Simulation summary

| compound | space group | functional | remark | result |
|---|---|---|---|---|
| PtSnO4 | I41md | r2SCAN + spin-orbit coupling | The undoped crystal's own electrons and holes change the coefficient by 10 μV/K or more up to 10¹⁸ per cm³ at 900 K, and the second set's often at heavier doping and lower temperature too. Those values hang on the gap, and on giving electrons and holes the same relaxation time. r2SCAN usually makes a gap too narrow. HSE06 gives these bands a gap of 2.63 eV | intrinsic electron or hole concentration at 900 K 2e+17 per cm³ |
| Y3BiO3 | C2/m | r2SCAN + spin-orbit coupling | The undoped crystal's own electrons and holes change the coefficient by 10 μV/K or more up to 10¹⁹ per cm³ at 600 K and up to 10¹⁹ at 900 K, and the second set's often at heavier doping and lower temperature too. Those values hang on the gap, and on giving electrons and holes the same relaxation time. r2SCAN usually makes a gap too narrow. HSE06 gives these bands a gap of 0.70 eV | intrinsic electron or hole concentration at 300 K 1.3e+16 per cm³; intrinsic electron or hole concentration at 600 K 3.1e+18 per cm³; intrinsic electron or hole concentration at 900 K 2.3e+19 per cm³ |
| Sb₂Te₃ (diantimony tritelluride) | C2/m | r2SCAN + spin-orbit coupling | The undoped crystal's own electrons and holes change the coefficient by 10 μV/K or more up to 10¹⁹ per cm³ at 600 K and up to 10²⁰ at 900 K, and the second set's often at heavier doping and lower temperature too. Those values, of which some even have their sign reversed, hang on the gap, and on giving electrons and holes the same relaxation time. r2SCAN usually makes a gap too narrow. HSE06 gives these bands a gap of 0.38 eV | intrinsic electron or hole concentration at 300 K 5.3e+16 per cm³; intrinsic electron or hole concentration at 600 K 2.7e+18 per cm³; intrinsic electron or hole concentration at 900 K 1.6e+19 per cm³ |
| Ca₂ZnAsN | P2₁/m | r2SCAN + spin-orbit coupling | The undoped crystal's own electrons and holes change the coefficient by 10 μV/K or more up to 10¹⁸ per cm³ at 900 K, and the second set's often at heavier doping and lower temperature too. Those values hang on the gap, and on giving electrons and holes the same relaxation time. r2SCAN usually makes a gap too narrow. HSE06 gives these bands a gap of 1.45 eV | intrinsic electron or hole concentration at 600 K 5.4e+15 per cm³; intrinsic electron or hole concentration at 900 K 2.9e+17 per cm³ |
| Tl₃BSe₃ | P2₁/m | r2SCAN + spin-orbit coupling | The undoped crystal's own electrons and holes change the coefficient by 10 μV/K or more up to 10¹⁸ per cm³ at 900 K, and the second set's often at heavier doping and lower temperature too. Those values hang on the gap, and on giving electrons and holes the same relaxation time. r2SCAN usually makes a gap too narrow. HSE06 gives these bands a gap of 1.10 eV | intrinsic electron or hole concentration at 600 K 8.6e+15 per cm³; intrinsic electron or hole concentration at 900 K 3.6e+17 per cm³ |
| Hf2Pd2InBi | I-42d | HSE06 + spin-orbit coupling | - | intrinsic electron or hole concentration at 300 K 4.4e+15 per cm³; intrinsic electron or hole concentration at 600 K 1.3e+18 per cm³; intrinsic electron or hole concentration at 900 K 1.1e+19 per cm³ |
| Sr8CaP6 | R-3 | HSE06 + spin-orbit coupling | - | intrinsic electron or hole concentration at 600 K 3.2e+14 per cm³; intrinsic electron or hole concentration at 900 K 3.4e+16 per cm³ |
| PtSe | P4₂/mmc | r2SCAN + spin-orbit coupling | The undoped crystal's own electrons and holes change the coefficient by 10 μV/K or more up to 10¹⁸ per cm³ at 300 K, up to 10¹⁹ at 600 K and up to 10²⁰ at 900 K, and the second set's often at heavier doping and lower temperature too. Those values hang on the gap, and on giving electrons and holes the same relaxation time. r2SCAN usually makes a gap too narrow. HSE06 gives these bands a gap of 1.07 eV | intrinsic electron or hole concentration at 300 K 1.8e+17 per cm³; intrinsic electron or hole concentration at 600 K 8.8e+18 per cm³; intrinsic electron or hole concentration at 900 K 4.1e+19 per cm³ |
| In₂SnTe₄ | I-4 | r2SCAN + spin-orbit coupling | The undoped crystal's own electrons and holes change the coefficient by 10 μV/K or more up to 10¹⁹ per cm³ at 600 K and up to 10¹⁹ at 900 K, and the second set's often at heavier doping and lower temperature too. Those values, of which some even have their sign reversed, hang on the gap, and on giving electrons and holes the same relaxation time. r2SCAN usually makes a gap too narrow. HSE06 gives these bands a gap of 0.66 eV | intrinsic electron or hole concentration at 300 K 4.5e+15 per cm³; intrinsic electron or hole concentration at 600 K 8.4e+17 per cm³; intrinsic electron or hole concentration at 900 K 6.6e+18 per cm³ |
| CdSiSb2 | I-42d | r2SCAN + spin-orbit coupling | The undoped crystal's own electrons and holes change the coefficient by 10 μV/K or more up to 10¹⁹ per cm³ at 900 K, and the second set's often at heavier doping and lower temperature too. Those values hang on the gap, and on giving electrons and holes the same relaxation time. r2SCAN usually makes a gap too narrow. HSE06 gives these bands a gap of 0.84 eV | intrinsic electron or hole concentration at 300 K 4.2e+13 per cm³; intrinsic electron or hole concentration at 600 K 3.8e+16 per cm³; intrinsic electron or hole concentration at 900 K 7.2e+17 per cm³ |
| BaSeS₂ | P-42₁m | r2SCAN + spin-orbit coupling | - | intrinsic electron or hole concentration at 900 K 1.1e+16 per cm³ |
| BiScSe₃ | P2₁/m | r2SCAN + spin-orbit coupling | The undoped crystal's own electrons and holes change the coefficient by 10 μV/K or more up to 10¹⁸ per cm³ at 600 K and up to 10¹⁹ at 900 K, and the second set's often at heavier doping and lower temperature too. Those values hang on the gap, and on giving electrons and holes the same relaxation time. r2SCAN usually makes a gap too narrow. HSE06 gives these bands a gap of 0.84 eV | intrinsic electron or hole concentration at 300 K 1e+14 per cm³; intrinsic electron or hole concentration at 600 K 1.3e+17 per cm³; intrinsic electron or hole concentration at 900 K 2.1e+18 per cm³ |